First-principles data

Calculations on F1 Nb2 O7 Sb1 (#65) with SevenNet-l3i5 (machine-learned potential) (remark: without LO-TO splitting) yield a highest zone-center phonon frequency of 804 cm⁻¹. Calculations on Ba1 Ca5 O8 Zr1 (#71) with MACE-MPA-0 (machine-learned potential) (remark: without LO-TO splitting) yield a highest zone-center phonon frequency of 569 cm⁻¹. With DFT (PBEsol), we obtain for yttrium tantalate (YTaO4) (#36) (remark: without LO-TO splitting) a highest zone-center phonon frequency of 887 cm⁻¹. In experiments on YTaO4 (M fergusonite (monoclinic)), the highest zone-centre phonon is 825 cm⁻¹ (Raman-active modes only, Raman spectroscopy). With PET-OMat-S (machine-learned potential), we obtain for Al3 Au2 Hf3 Ir1 (#189) (remark: without LO-TO splitting) a highest zone-center phonon frequency of 352 cm⁻¹. Calculations on Ni4PdAl3 (P4/mmm) with PET-OMat-S (machine-learned potential) (remark: without LO-TO splitting) yield a highest zone-center phonon frequency of 405 cm⁻¹. With PET-MAD-S 1.6 (machine-learned potential), we obtain for In3 Ir3 Nb1 Ta2 (#38) (remark: without LO-TO splitting) a highest zone-center phonon frequency of 235 cm⁻¹. With PET-OMat-S (machine-learned potential), we obtain for Mn5 W1 Zr4 (#123) (remark: without LO-TO splitting) a highest zone-center phonon frequency of 269 cm⁻¹. Calculations on Mo5 Nb1 W4 (#123) with MACE-MPA-0 (machine-learned potential) (remark: without LO-TO splitting) yield a highest zone-center phonon frequency of 266 cm⁻¹. With DFT (PBEsol), we obtain for O15 Sr1 V10 (#64) (+3% axial strain in the [010] direction) (remark: without LO-TO splitting) a highest zone-center phonon frequency of 709 cm⁻¹. Calculations on Mg2 O6 Sr1 U1 (#148) with PBEsol+U+D4 (remark: without LO-TO splitting) yield a highest zone-center phonon frequency of 746 cm⁻¹. With DFT (PBEsol), we obtain for Y2Pt3PdZn2 (P3m1) (remark: without LO-TO splitting) a highest zone-center phonon frequency of 199 cm⁻¹. With r2SCAN meta-GGA, we obtain for B4 Ca1 Nb1 (#191) (remark: without LO-TO splitting) a highest zone-center phonon frequency of 782 cm⁻¹. Calculations on Co1 H6 Na1 Zn1 (#149) with DFT (PBEsol) (remark: without LO-TO splitting) yield a highest zone-center phonon frequency of 1915 cm⁻¹. With r2SCAN meta-GGA, we obtain for silver copper sulfide (AgCuS) (#63) ((001) biaxial strain, ε = -2%) (remark: without LO-TO splitting) a highest zone-center phonon frequency of 313 cm⁻¹. With HSE06+D3, we obtain for C1 O1 Se1 (#160) ((10-10) biaxial strain, ε∥ = +4.5%, ε⊥ = 0) (remark: without LO-TO splitting) a highest zone-center phonon frequency of 2068 cm⁻¹. With rVV10, we obtain for C7H7ClO4 (#2) (under 0.5 GPa) (remark: without LO-TO splitting) a highest zone-center phonon frequency of 3439 cm⁻¹. With MACE-MPA-0 (machine-learned potential), we obtain for PuSn (Fm-3m) (remark: not the ground state; without LO-TO splitting) a highest zone-center phonon frequency of 125 cm⁻¹. Calculations on Ba1 Pb3 Rh1 (#107) with PET-OMat-S (machine-learned potential) (remark: without LO-TO splitting) yield a highest zone-center phonon frequency of 155 cm⁻¹. With PBEsol+D3(BJ), we obtain for silver antimony sulfide (AgSbS2) (#99) (remark: without LO-TO splitting) a highest zone-center phonon frequency of 280 cm⁻¹. Calculations on K4Cu2PSb (Amm2) with DFT (PBEsol) (remark: without LO-TO splitting) yield a highest zone-center phonon frequency of 362 cm⁻¹. Calculations on Mo2 S1 Se3 (#156) ((0001) biaxial strain, ε∥ = +3%, ε⊥ = 0) with GFN1-xTB (tight binding) (remark: doubtful: it relaxed to a cell whose proportions differ from the given one's by over 8%; without LO-TO splitting) yield a highest zone-center phonon frequency of 346 cm⁻¹. With r2SCAN+D3(BJ), we obtain for C11H15CuCl2N2O2 (#1) (under 2 GPa) (remark: without LO-TO splitting) a highest zone-center phonon frequency of 3517 cm⁻¹. With DFT-LDA, we obtain for C1 Cr2 La2 Si2 (#139) (remark: without LO-TO splitting) a highest zone-center phonon frequency of 579 cm⁻¹. Calculations on matlockite-type BaFBr (#129) with PET-OMat-S (machine-learned potential) (remark: without LO-TO splitting) yield a highest zone-center phonon frequency of 251 cm⁻¹.